First-principles data

BaHfAsPO8 (Cm) by HSE06 hybrid DFT -> energy of mixing ΔE_mix (reference states: BaHfP₂O₈ and BaHfAs₂O₈, both in space group C2/m) 4.766 meV atom⁻¹